Relaxed structures from a DFT study of an O vacancy holding one H in amorphous In-Sn-Zn oxide (In:Sn:Zn = 1:1:1)

They can include metastable forms and reference structures, such as a clean host or a free molecule. Learned potentials proposed many of the starting structures, and made any amorphous part.

A periodic cell (HIn20O89Sn20Zn20, charge +1), relaxed in r2SCAN:
150
Lattice="12.3574 0 0 0 12.3574 0 0 0 12.3574" pbc="T T T"
O 9.534 5.62 -0.001
In 10.275 7.679 0.128
Zn 6.503 9.236 0.1
O 11.673 1.056 0.205
O 0.061 7.424 0.16
O 11.834 3.985 0.302
O 10.735 9.748 0.416
O 1.814 9.82 0.625
In 0.77 5.559 0.874
O 8.294 8.824 0.854
O 4.142 0.155 0.976
Zn 5.983 0.567 1.019
Sn 9.208 10.847 1.148
O 7.154 2.063 1.167
O 7.103 11.197 1.293
O 6.647 6.484 1.388
O 4.882 8.796 1.411
Zn 12.345 9.775 1.425
O 2.488 6.83 1.5
In 3.627 10.568 1.478
O 1.224 2.011 1.631
Zn 6.59 4.222 1.624
Sn 4.576 6.715 1.574
O 4.571 4.577 1.684
O 9.737 0.329 2.002
Zn 2.844 1.122 2.162
O 9.838 7.052 2.217
Sn 11.739 1.08 2.251
O 10.5 2.77 2.365
O 12.186 11.48 2.438
Sn 7.913 7.606 2.484
Sn 8.616 1.935 2.57
O 8.202 4.022 2.673
In 10.27 4.859 2.651
O 12.291 5.678 2.745
O 2.569 11.69 2.998
O 0.123 8.635 3.122
O 9.06 10.34 3.153
O 5.033 10.876 3.344
Sn 7.056 10.937 3.329
Zn 3.771 4.066 3.365
O 7.196 0.601 3.536
O 4.682 6.843 3.541
O 6.877 8.909 3.539
In 1.591 7.036 3.551
Zn 11.017 7.519 3.734
O 3.307 2.158 3.934
In 4.81 8.851 3.911
In 1.048 10.543 3.877
O 7.822 6.331 4.028
O 2.643 8.956 4.024
O 12.12 1.495 4.198
O 2.574 5.234 4.309
O 5.681 4.029 4.369
Zn 3.831 12.01 4.453
O 8.89 2.306 4.622
Zn 7.739 3.943 4.641
O 10.347 5.776 4.693
Zn 5.913 5.938 4.719
In 9.786 10.432 5.12
In 1.459 1.963 5.266
Zn 10.644 1.732 5.444
O 10 8.335 5.401
O 11.901 10.416 5.351
O 7.451 10.894 5.404
In 7.713 0.775 5.599
O 0.744 6.849 5.599
In 4.731 2.702 5.687
O 2.019 11.89 5.678
Zn 11.841 5.247 5.753
O 9.669 0.004 5.879
Sn 8.689 6.688 5.851
Zn 2.812 8.931 5.969
O 4.801 9.402 5.996
O 4.956 12.338 5.981
O 6.606 7.099 6.102
O 0.912 3.915 6.175
O 8.144 4.797 6.315
Sn 2.393 5.452 6.32
O 3.574 7.109 6.286
Zn 11.982 8.425 6.291
O 6.561 2.188 6.59
O 2.997 2 6.672
O 0.031 1.152 6.874
Sn 6.056 10.764 6.893
Sn 0.437 11.452 6.931
O 4.072 4.361 7.033
O 1.323 9.475 6.984
Sn 5.183 7.73 7.338
O 10.087 2.367 7.373
In 3.333 0.125 7.495
O 11.119 4.967 7.561
Zn 10.096 0.275 7.772
O 9.078 7.093 7.835
O 11.136 10.941 7.893
O 7.27 12.05 7.936
In 12.041 3.018 8.029
In 8.694 3.8 8
O 6.479 9.137 8.115
O 1.813 6.15 8.223
O 11.82 8.027 8.282
Zn 3.164 3.026 8.436
O 4.721 11.209 8.365
In 6.165 1.439 8.546
O 1.645 11.809 8.542
Zn 5.367 4.64 8.645
In 1.631 8.21 8.601
O 3.735 8.62 8.601
O 5.755 6.501 8.81
Sn 10.738 6.402 8.915
O 4.15 1.455 9.037
O 1.409 3.416 9.079
O 6.869 3.381 9.116
In 7.992 8.159 9.304
O 9.277 0.612 9.43
O 8.921 10.017 9.431
O 9.387 4.929 9.645
In 11.014 9.732 9.629
O 3.763 4.499 9.88
Sn 4.506 10.012 9.917
Sn 1.728 5.152 9.995
Sn 7.85 11.56 10.019
O 11.579 2.519 10.324
O 12.002 5.453 10.277
O 10.103 7.82 10.342
O 1.009 9.45 10.274
O 6.671 0.731 10.48
Zn 5.176 7.181 10.489
Sn 1.331 11.571 10.501
O 11.7 11.617 10.539
O 6.303 10.327 10.796
O 3.31 11.314 10.854
O 7.007 7.6 11.049
Zn 3.891 0.857 11.053
Sn 10.389 0.883 11.056
O 1.853 1.073 11.148
Sn 10.457 4.192 11.201
O 3.944 8.6 11.227
In 7.148 2.579 11.359
O 9.247 2.585 11.557
H 3.395 6.412 11.715
O 9.023 11.834 11.739
O 4.995 2.163 11.839
Sn 1.854 8.201 11.798
In 4.277 4.022 11.914
O 1.995 4.176 11.943
Zn 7.65 5.991 11.917
O 4.319 6.177 11.934
Sn 0.719 2.452 12.035
O 6.512 4.451 11.958

A periodic cell (HIn20O89Sn20Zn20, charge +1), relaxed in HSE06:
150
Lattice="12.3574 0 0 0 12.3574 0 0 0 12.3574" pbc="T T T"
In 10.262 7.687 0.126
Zn 6.508 9.226 0.076
O 11.646 1.079 0.214
O 0.039 7.451 0.171
O 11.827 4.01 0.306
O 10.711 9.747 0.456
O 1.823 9.783 0.625
In 0.745 5.6 0.874
O 8.283 8.811 0.87
O 4.152 0.126 0.979
Zn 5.992 0.541 1.063
O 7.159 2.049 1.172
Sn 9.201 10.856 1.157
O 7.118 11.183 1.309
O 6.631 6.481 1.388
O 4.86 8.779 1.439
Zn 12.349 9.766 1.427
In 3.619 10.545 1.467
O 1.215 1.993 1.617
Zn 6.595 4.239 1.624
Sn 4.556 6.709 1.591
O 2.483 6.758 1.575
O 4.572 4.581 1.682
O 9.739 0.33 2.01
Zn 2.836 1.097 2.161
Sn 11.736 1.075 2.25
O 9.813 7.021 2.21
O 10.492 2.765 2.369
O 12.204 11.487 2.443
Sn 7.899 7.586 2.481
Sn 8.617 1.93 2.57
O 8.204 4.011 2.682
In 10.275 4.842 2.697
O 12.272 5.684 2.748
O 2.578 11.655 2.989
O 0.131 8.63 3.141
O 9.061 10.359 3.162
O 5.05 10.858 3.341
Sn 7.063 10.917 3.337
Zn 3.761 4.082 3.366
O 7.202 0.579 3.523
O 4.703 6.846 3.548
O 6.886 8.899 3.534
In 1.596 7.031 3.567
Zn 11.008 7.508 3.71
O 3.291 2.176 3.923
In 4.816 8.847 3.905
In 1.049 10.531 3.877
O 7.824 6.341 4.044
O 2.65 8.948 4.043
O 12.126 1.518 4.179
O 2.587 5.25 4.341
O 5.677 4.031 4.393
Zn 3.83 11.959 4.454
O 8.883 2.281 4.613
Zn 7.737 3.927 4.654
O 10.345 5.773 4.704
Zn 5.918 5.944 4.736
In 9.793 10.423 5.113
In 1.458 1.974 5.25
Zn 10.643 1.697 5.438
O 9.995 8.332 5.4
O 11.902 10.416 5.352
O 7.444 10.892 5.408
In 7.706 0.756 5.576
O 0.765 6.852 5.616
In 4.716 2.705 5.677
O 2.008 11.876 5.66
Zn 11.855 5.271 5.759
Sn 8.693 6.686 5.858
O 9.652 12.342 5.887
Zn 2.827 8.914 5.981
O 4.827 9.374 5.997
O 4.947 12.286 5.981
O 6.618 7.069 6.145
O 0.926 3.918 6.169
O 8.18 4.791 6.317
Sn 2.394 5.455 6.337
O 3.579 7.096 6.331
Zn 11.994 8.434 6.301
O 3.001 1.968 6.637
O 6.529 2.138 6.56
O 0.008 1.149 6.838
Sn 6.061 10.75 6.899
Sn 0.446 11.456 6.912
O 4.042 4.335 7.04
O 1.338 9.482 6.994
O 10.084 2.384 7.383
Sn 5.191 7.733 7.355
In 3.351 0.111 7.476
O 11.168 4.99 7.573
Zn 10.105 0.27 7.774
O 9.097 7.093 7.838
O 11.168 10.95 7.897
In 12.028 3.023 7.988
In 8.693 3.808 8.011
O 7.258 12.036 7.955
O 6.5 9.129 8.108
O 1.83 6.149 8.262
O 11.841 8.026 8.286
Zn 3.15 2.993 8.406
O 4.719 11.192 8.354
In 6.179 1.44 8.536
O 1.64 11.862 8.508
Zn 5.338 4.641 8.648
In 1.646 8.217 8.605
O 3.741 8.638 8.615
O 5.702 6.495 8.821
Sn 10.76 6.412 8.92
O 4.167 1.449 9.005
O 1.389 3.372 9.034
O 6.865 3.386 9.081
In 8.027 8.188 9.292
O 9.292 0.604 9.436
O 8.941 10.036 9.447
O 9.436 4.921 9.624
In 11.032 9.749 9.621
O 3.721 4.489 9.889
Sn 4.511 10.041 9.923
Sn 1.704 5.079 9.967
Sn 7.859 11.574 10.024
O 0.996 9.503 10.245
O 12.036 5.467 10.279
O 10.132 7.839 10.332
O 11.578 2.538 10.355
O 6.692 0.757 10.465
Zn 5.178 7.215 10.499
Sn 1.32 11.618 10.453
O 11.701 11.643 10.543
O 6.317 10.357 10.783
O 3.283 11.343 10.812
Zn 3.874 0.882 11.041
O 7.032 7.608 11.015
Sn 10.38 0.899 11.062
O 1.827 1.098 11.147
Sn 10.457 4.196 11.205
O 4.011 8.658 11.245
In 7.13 2.573 11.381
O 9.233 2.6 11.531
H 3.384 6.461 11.742
Sn 1.824 8.22 11.742
O 9.025 11.846 11.748
O 4.969 2.19 11.834
In 4.268 4.048 11.914
O 1.957 4.205 11.911
Zn 7.638 5.995 11.897
O 4.299 6.201 11.946
Sn 0.692 2.463 12.048
O 6.508 4.448 11.953
O 9.528 5.648 12.3

A periodic cell (HIn20O89Sn20Zn20, charge +1), relaxed in r2SCAN:
150
Lattice="12.3574 0 0 0 12.3574 0 0 0 12.3574" pbc="T T T"
O 9.515 5.597 0.037
O 12.28 7.129 0.022
Zn 6.473 9.189 0.068
O 11.665 1.074 0.189
In 10.141 7.698 0.164
O 11.835 3.96 0.289
O 10.748 9.716 0.437
O 1.905 9.633 0.628
O 4.16 0.166 0.935
O 8.277 8.833 0.878
Zn 6.006 0.543 1.038
In 0.838 5.403 1.007
O 7.142 2.063 1.177
Sn 9.224 10.854 1.161
Zn 0.071 9.804 1.32
O 7.122 11.207 1.309
O 6.668 6.481 1.412
In 3.645 10.574 1.444
Sn 4.583 6.68 1.541
O 2.424 6.824 1.525
O 4.877 8.79 1.464
O 1.236 2.048 1.59
Zn 6.569 4.192 1.644
O 4.572 4.553 1.715
O 9.75 0.335 2.013
Zn 2.847 1.135 2.126
Sn 11.746 1.101 2.222
O 9.81 7.06 2.248
O 12.225 11.491 2.35
O 10.492 2.787 2.356
Sn 7.886 7.615 2.525
Sn 8.617 1.939 2.58
O 8.183 4.017 2.695
In 10.231 4.873 2.676
O 12.27 5.653 2.8
O 2.572 11.692 2.949
O 0.114 8.628 3.053
O 9.064 10.34 3.161
O 5.035 10.893 3.338
Sn 7.058 10.943 3.34
Zn 3.769 4.074 3.391
O 7.206 0.609 3.547
O 4.664 6.841 3.518
In 1.584 7.066 3.576
O 6.869 8.92 3.585
Zn 11.006 7.552 3.743
In 1.039 10.545 3.827
O 3.303 2.151 3.918
In 4.784 8.857 3.883
O 7.799 6.328 4.059
O 2.622 8.972 4.05
O 12.129 1.489 4.166
O 2.563 5.248 4.317
O 5.675 4.038 4.392
Zn 3.819 12.028 4.426
O 8.904 2.315 4.631
Zn 7.728 3.945 4.666
O 10.33 5.795 4.71
Zn 5.878 5.957 4.735
In 9.784 10.433 5.135
In 1.461 1.977 5.241
O 11.908 10.42 5.313
Zn 10.659 1.722 5.436
O 9.994 8.341 5.414
O 7.462 10.905 5.41
In 7.724 0.787 5.61
O 0.738 6.862 5.608
O 2.021 11.902 5.642
In 4.736 2.694 5.69
Zn 11.835 5.26 5.748
O 9.677 0.009 5.878
Sn 8.672 6.691 5.872
O 4.957 0.003 5.955
Zn 2.815 8.956 5.996
O 4.803 9.405 5.991
O 6.586 7.089 6.14
O 0.909 3.93 6.173
O 8.148 4.796 6.339
Sn 2.388 5.472 6.332
O 3.573 7.122 6.294
Zn 11.987 8.434 6.306
O 6.57 2.198 6.598
O 2.989 2.021 6.655
O 0.022 1.169 6.828
Sn 6.053 10.776 6.876
Sn 0.438 11.461 6.894
O 4.07 4.374 7.027
O 1.313 9.488 6.995
O 10.09 2.37 7.38
Sn 5.165 7.742 7.372
In 3.336 0.145 7.468
O 11.139 4.983 7.572
Zn 10.099 0.271 7.776
O 9.059 7.1 7.853
O 11.142 10.945 7.867
O 7.272 12.056 7.93
In 12.042 3.024 8.007
In 8.693 3.788 8.018
O 6.455 9.163 8.14
O 1.818 6.193 8.246
O 11.804 8.036 8.28
O 4.725 11.237 8.338
Zn 3.169 3.032 8.428
O 1.638 11.861 8.494
In 6.168 1.443 8.554
Zn 5.376 4.662 8.616
O 3.716 8.648 8.627
In 1.608 8.26 8.659
O 5.748 6.521 8.848
Sn 10.727 6.418 8.91
O 4.151 1.466 9.016
O 1.405 3.418 9.07
O 6.864 3.396 9.119
In 7.982 8.182 9.32
O 9.261 0.632 9.422
O 8.948 10.024 9.427
In 11.047 9.748 9.638
O 9.423 4.926 9.653
O 3.756 4.534 9.844
Sn 4.562 10.042 9.89
Sn 1.764 5.148 9.979
Sn 7.864 11.567 10.02
O 11.563 2.551 10.313
O 12.053 5.554 10.302
O 0.948 9.506 10.26
O 10.108 7.815 10.366
Sn 1.334 11.556 10.441
O 6.663 0.732 10.49
O 11.693 11.675 10.505
Zn 5.174 7.065 10.588
O 6.354 10.343 10.786
O 3.319 11.322 10.816
Sn 10.381 0.892 11.045
Zn 3.888 0.88 11.063
O 1.847 1.056 11.12
O 7.03 7.598 11.07
Sn 10.43 4.182 11.233
O 4.152 8.688 11.279
In 7.103 2.584 11.369
H 12.177 6.7 11.484
O 9.219 2.578 11.554
O 9.042 11.826 11.743
O 4.943 2.255 11.797
Sn 2.237 7.984 11.838
O 1.974 4.187 11.903
In 4.279 4.15 11.901
Sn 0.717 2.442 11.979
O 6.517 4.464 11.977
Zn 7.639 5.993 11.955
O 4.181 6.255 11.989

A periodic cell (HIn20O89Sn20Zn20, charge +1), relaxed in HSE06:
150
Lattice="12.3574 0 0 0 12.3574 0 0 0 12.3574" pbc="T T T"
O 12.235 7.138 0.035
Zn 6.479 9.176 0.038
O 11.63 1.1 0.2
In 10.122 7.704 0.152
O 11.816 3.976 0.291
O 10.729 9.715 0.471
O 1.936 9.612 0.645
O 8.269 8.816 0.885
O 4.172 0.145 0.954
In 0.798 5.441 0.982
Zn 6.018 0.52 1.093
O 7.146 2.056 1.184
Sn 9.221 10.862 1.167
Zn 0.083 9.799 1.307
O 7.138 11.189 1.325
O 6.667 6.475 1.408
O 2.431 6.803 1.533
O 4.855 8.769 1.499
In 3.648 10.564 1.466
O 1.222 2.024 1.579
Zn 6.578 4.195 1.637
Sn 4.593 6.673 1.558
O 4.571 4.565 1.709
O 9.752 0.334 2.023
Zn 2.841 1.122 2.139
Sn 11.745 1.092 2.222
O 9.796 7.029 2.238
O 10.487 2.782 2.368
O 12.243 11.494 2.353
Sn 7.884 7.593 2.52
Sn 8.621 1.935 2.58
O 8.189 4.007 2.704
In 10.244 4.856 2.726
O 12.274 5.651 2.796
O 2.58 11.671 2.96
O 0.126 8.623 3.063
O 9.068 10.352 3.168
O 5.051 10.866 3.342
Sn 7.067 10.916 3.347
Zn 3.76 4.099 3.393
O 7.208 0.583 3.528
O 4.688 6.835 3.525
In 1.583 7.066 3.577
O 6.879 8.903 3.573
Zn 10.991 7.555 3.725
In 1.04 10.532 3.827
O 3.28 2.189 3.91
In 4.793 8.841 3.89
O 12.137 1.503 4.149
O 7.806 6.336 4.07
O 2.63 8.961 4.066
O 2.573 5.284 4.337
O 5.671 4.037 4.41
Zn 3.817 11.963 4.445
O 8.894 2.285 4.622
Zn 7.727 3.926 4.677
O 10.335 5.793 4.716
Zn 5.891 5.957 4.752
In 9.795 10.424 5.13
In 1.458 1.993 5.229
O 11.916 10.406 5.32
Zn 10.659 1.684 5.429
O 9.984 8.339 5.406
O 7.451 10.899 5.411
In 7.711 0.764 5.583
O 0.757 6.873 5.618
O 2.012 11.88 5.633
In 4.718 2.702 5.68
Zn 11.851 5.287 5.756
Sn 8.676 6.689 5.876
O 9.655 12.345 5.883
Zn 2.819 8.932 6.009
O 4.821 9.377 6
O 4.952 12.305 5.961
O 0.929 3.941 6.163
O 6.6 7.065 6.17
O 8.183 4.79 6.337
Sn 2.387 5.486 6.345
O 3.584 7.113 6.338
Zn 12.014 8.446 6.326
O 2.994 1.986 6.623
O 6.537 2.149 6.564
O 0.002 1.172 6.79
Sn 6.058 10.756 6.885
Sn 0.448 11.466 6.883
O 4.035 4.352 7.03
O 1.34 9.499 7.03
O 10.083 2.383 7.389
Sn 5.18 7.743 7.389
In 3.355 0.129 7.455
O 11.183 5.001 7.579
Zn 10.097 0.269 7.78
O 9.08 7.098 7.849
O 11.164 10.961 7.86
O 7.253 12.039 7.95
In 12.025 3.027 7.972
In 8.692 3.797 8.025
O 6.49 9.146 8.122
O 1.833 6.205 8.281
O 11.821 8.031 8.283
O 4.709 11.196 8.324
Zn 3.15 2.998 8.4
In 6.181 1.444 8.54
O 1.627 11.939 8.463
Zn 5.343 4.653 8.616
In 1.617 8.277 8.706
O 3.738 8.634 8.685
O 5.709 6.502 8.846
Sn 10.749 6.426 8.911
O 4.169 1.457 8.986
O 1.381 3.383 9.026
O 6.86 3.395 9.082
In 8.029 8.21 9.307
O 9.258 0.634 9.426
O 8.97 10.05 9.445
O 9.466 4.918 9.63
In 11.068 9.774 9.624
O 3.715 4.517 9.853
Sn 1.731 5.088 9.947
Sn 4.552 10.068 9.911
Sn 7.868 11.582 10.024
O 0.884 9.602 10.192
O 11.553 2.573 10.339
O 12.086 5.572 10.295
O 10.123 7.829 10.35
Sn 1.308 11.611 10.39
O 6.671 0.752 10.475
O 11.678 11.735 10.494
Zn 5.181 7.095 10.577
O 6.359 10.368 10.767
O 3.282 11.346 10.778
Sn 10.364 0.912 11.048
O 7.052 7.606 11.03
Zn 3.867 0.9 11.056
O 1.82 1.083 11.121
Sn 10.417 4.183 11.235
O 4.226 8.736 11.329
In 7.077 2.575 11.385
O 9.196 2.593 11.532
H 12.178 6.75 11.484
O 4.914 2.279 11.794
O 9.036 11.841 11.753
O 1.934 4.209 11.883
In 4.263 4.172 11.899
Zn 7.622 5.991 11.926
Sn 2.332 7.962 11.883
Sn 0.686 2.45 11.995
O 6.504 4.457 11.968
O 4.19 6.282 11.996
O 9.497 5.622 12.334

A periodic cell (HIn20O89Sn20Zn20, charge +1), relaxed in r2SCAN:
150
Lattice="12.3574 0 0 0 12.3574 0 0 0 12.3574" pbc="T T T"
O 9.588 5.644 0.013
In 10.373 7.697 0.092
O 11.626 1.077 0.227
O 11.878 3.994 0.301
O 10.786 9.808 0.409
O 8.343 8.907 0.724
O 4.753 8.944 0.815
O 1.703 10.186 0.79
O 4.166 0.312 0.996
In 0.905 5.433 1.03
Zn 6.024 0.598 1.077
O 7.141 2.115 1.116
Sn 9.169 10.881 1.106
O 6.695 6.667 1.237
Sn 4.601 6.868 1.256
O 7.096 11.248 1.285
O 2.468 7.193 1.421
In 3.7 10.72 1.47
O 1.194 1.972 1.629
Zn 6.54 4.246 1.612
O 4.603 4.735 1.579
Zn 12.201 10.11 1.607
H 2.053 4.359 1.919
O 9.714 0.356 2.012
O 9.896 7.175 2.148
Zn 2.863 1.22 2.216
Sn 11.707 1.191 2.287
O 10.466 2.845 2.318
Sn 7.97 7.708 2.382
Sn 8.594 1.979 2.516
O 8.187 4.048 2.629
In 10.201 4.948 2.622
O 12.215 5.899 2.783
O 12.113 11.63 2.76
Zn 3.363 4.224 3.022
O 0.169 8.765 3.095
O 9.056 10.305 3.103
O 2.605 11.786 3.066
O 4.692 6.949 3.251
O 4.995 10.783 3.291
Sn 7.04 10.938 3.297
O 6.805 8.929 3.376
O 7.107 0.614 3.47
In 1.602 7.163 3.581
Zn 11.08 7.543 3.694
O 3.218 2.39 3.849
O 7.928 6.358 3.849
In 4.809 8.803 4.028
In 1.13 10.586 4.003
O 12.097 1.739 4.209
O 5.799 4.042 4.21
O 2.654 8.987 4.206
O 2.651 5.469 4.315
Zn 5.963 5.948 4.341
Zn 3.863 11.893 4.511
O 8.868 2.264 4.573
Zn 7.737 3.897 4.637
O 10.352 5.745 4.687
In 9.857 10.409 5.063
In 1.459 2.062 5.273
O 10.007 8.322 5.301
O 7.441 10.893 5.347
Zn 10.614 1.72 5.441
In 7.668 0.749 5.524
In 4.702 2.811 5.46
O 11.984 10.28 5.5
Zn 11.859 5.242 5.728
Sn 8.717 6.679 5.742
O 0.757 6.889 5.66
O 6.624 7.08 5.799
O 2.039 11.716 5.768
O 9.659 12.326 5.843
O 4.84 9.325 6.047
O 4.986 12.185 5.999
O 1.001 4.005 6.136
Zn 2.851 8.918 6.168
O 8.159 4.801 6.269
Sn 2.418 5.537 6.327
O 3.649 7.119 6.412
Zn 12.084 8.428 6.41
O 3.099 1.87 6.528
O 6.46 2.142 6.48
O 0.068 1.119 6.839
O 4.056 4.325 6.913
Sn 6.1 10.679 6.909
Sn 0.458 11.426 7.062
O 10.043 2.315 7.345
Sn 5.431 7.609 7.268
O 1.492 9.466 7.327
In 3.371 0.019 7.493
O 11.137 4.879 7.54
O 9.181 7.053 7.742
Zn 9.99 0.204 7.763
O 6.823 9.028 7.825
O 11.1 10.927 7.93
In 11.974 2.905 8.034
In 8.748 3.863 7.972
O 7.232 12 7.961
Zn 3.252 2.908 8.265
O 11.879 8.009 8.34
O 4.605 10.915 8.329
Zn 5.42 4.529 8.444
O 1.868 6.206 8.354
In 6.188 1.432 8.479
O 6.154 6.266 8.586
O 1.657 11.866 8.645
O 1.457 3.187 8.871
Sn 10.807 6.373 8.873
O 4.355 8.211 8.909
O 4.177 1.344 8.987
O 6.933 3.327 9.041
In 1.609 8.222 8.975
In 8.092 8.097 9.24
O 9.205 0.632 9.418
O 9.445 4.951 9.645
O 8.902 10.005 9.573
O 3.798 4.455 9.685
In 10.983 9.802 9.731
Sn 1.741 4.867 9.827
Sn 4.4 9.883 10.007
Sn 7.797 11.565 10.035
O 12.11 5.393 10.181
Zn 5.214 6.857 10.212
O 11.591 2.553 10.313
O 10.124 7.777 10.325
O 6.603 0.722 10.475
O 0.642 9.564 10.506
O 11.653 11.809 10.466
Sn 1.279 11.576 10.594
O 2.885 8.425 10.726
O 6.22 10.282 10.731
O 6.976 7.561 10.905
Sn 10.35 0.941 11.038
O 3.309 11.245 10.969
Zn 3.92 0.883 11.062
O 1.881 1.042 11.214
Sn 10.496 4.217 11.215
In 7.109 2.603 11.308
O 9.234 2.632 11.524
O 4.952 2.316 11.717
O 1.992 4.127 11.711
O 4.227 6.323 11.728
O 8.989 11.887 11.734
In 4.315 4.218 11.798
O 6.577 4.496 11.921
Zn 7.698 6.029 11.873
Sn 0.719 2.428 12.048
Sn 1.687 8.423 12.278
Zn 6.572 9.101 12.265
O 0.142 7.199 12.35

A periodic cell (HIn20O89Sn20Zn20, charge +1), relaxed in HSE06:
150
Lattice="12.3574 0 0 0 12.3574 0 0 0 12.3574" pbc="T T T"
O 0.165 7.22 0.006
In 10.383 7.697 0.087
O 11.607 1.109 0.229
O 11.873 3.997 0.284
O 10.772 9.798 0.446
O 4.745 8.932 0.809
O 8.338 8.911 0.752
O 1.738 10.128 0.819
O 4.177 0.29 1.01
In 0.875 5.435 1.032
Zn 6.036 0.588 1.127
O 7.15 2.116 1.127
Sn 9.169 10.883 1.12
O 6.7 6.67 1.224
Sn 4.614 6.859 1.258
O 7.111 11.244 1.304
O 2.487 7.171 1.425
In 3.71 10.708 1.487
O 1.189 1.959 1.613
Zn 6.544 4.224 1.599
O 4.602 4.739 1.573
Zn 12.225 10.113 1.596
H 2.029 4.354 1.883
O 9.723 0.368 2.008
O 9.88 7.147 2.135
Zn 2.856 1.206 2.224
Sn 11.71 1.194 2.284
O 10.474 2.851 2.334
Sn 7.964 7.689 2.38
Sn 8.608 1.982 2.516
O 8.198 4.042 2.635
In 10.204 4.941 2.68
O 12.144 11.642 2.741
O 12.209 5.905 2.784
Zn 3.343 4.246 3.016
O 0.176 8.768 3.113
O 9.063 10.348 3.12
O 2.615 11.766 3.07
O 4.737 6.964 3.24
O 5.01 10.758 3.291
Sn 7.05 10.925 3.304
O 6.83 8.924 3.386
O 7.109 0.599 3.456
In 1.599 7.181 3.583
Zn 11.063 7.553 3.682
O 3.205 2.416 3.844
O 7.933 6.362 3.859
In 4.827 8.796 4.04
In 1.129 10.585 4.004
O 12.103 1.734 4.203
O 5.807 4.036 4.241
O 2.668 8.987 4.216
O 2.676 5.521 4.309
Zn 5.971 5.944 4.354
Zn 3.863 11.851 4.518
O 8.867 2.242 4.564
Zn 7.741 3.882 4.647
O 10.357 5.757 4.701
In 9.848 10.403 5.072
In 1.449 2.109 5.262
O 9.973 8.327 5.287
O 7.422 10.904 5.353
In 7.658 0.743 5.499
Zn 10.618 1.687 5.451
In 4.689 2.813 5.458
O 11.973 10.292 5.499
Zn 11.876 5.272 5.747
Sn 8.716 6.681 5.746
O 0.778 6.907 5.661
O 6.638 7.062 5.824
O 2.03 11.683 5.769
O 9.635 12.31 5.858
O 4.974 12.152 6.006
O 1.038 4.041 6.092
O 4.862 9.306 6.053
Zn 2.863 8.912 6.18
O 8.196 4.797 6.268
Sn 2.431 5.555 6.318
Zn 12.12 8.447 6.421
O 3.087 1.847 6.496
O 6.436 2.099 6.465
O 3.665 7.117 6.454
O 0.043 1.131 6.822
O 4.029 4.308 6.907
Sn 6.098 10.674 6.92
Sn 0.452 11.442 7.044
Sn 5.45 7.611 7.286
O 1.493 9.462 7.338
O 10.021 2.323 7.361
In 3.372 0.012 7.475
O 11.185 4.885 7.551
O 9.186 7.051 7.744
Zn 9.976 0.193 7.775
O 6.845 9.028 7.816
O 11.122 10.939 7.94
In 8.715 3.854 7.978
O 7.21 11.983 7.994
In 11.931 2.895 8.059
Zn 3.215 2.889 8.241
O 11.869 7.997 8.335
O 4.589 10.904 8.317
O 1.873 6.212 8.369
In 6.182 1.421 8.475
Zn 5.382 4.525 8.452
O 6.132 6.248 8.582
O 1.644 11.901 8.611
O 1.424 3.197 8.834
Sn 10.806 6.367 8.871
O 4.417 8.234 8.942
O 4.175 1.341 8.959
O 6.913 3.313 9.02
In 1.566 8.221 8.984
In 8.122 8.124 9.234
O 9.205 0.619 9.436
O 9.464 4.93 9.617
O 8.908 10.025 9.589
O 3.766 4.433 9.685
In 10.986 9.823 9.734
Sn 1.721 4.854 9.809
Sn 4.399 9.904 10.002
Sn 7.794 11.574 10.052
O 12.105 5.399 10.182
Zn 5.238 6.878 10.219
O 11.578 2.555 10.315
O 10.143 7.795 10.319
O 6.61 0.736 10.471
O 0.638 9.602 10.477
Sn 1.267 11.594 10.542
O 11.647 11.826 10.484
O 2.859 8.423 10.699
O 6.21 10.3 10.737
O 7.008 7.572 10.884
O 3.279 11.248 10.931
Sn 10.338 0.947 11.049
Zn 3.9 0.898 11.056
O 1.854 1.043 11.204
Sn 10.492 4.218 11.205
In 7.094 2.596 11.317
O 9.224 2.641 11.504
O 4.935 2.329 11.716
O 1.971 4.119 11.686
O 4.249 6.325 11.733
O 8.988 11.887 11.749
In 4.303 4.227 11.79
O 6.577 4.487 11.915
Zn 7.698 6.025 11.857
Sn 0.709 2.432 12.047
O 9.595 5.67 12.309
Sn 1.741 8.392 12.292
Zn 6.579 9.095 12.259
